Simulation summary

Zn2AlTeCl5 (P1) by r2SCAN+rVV10 → ΔE_f -1.28 eV/atom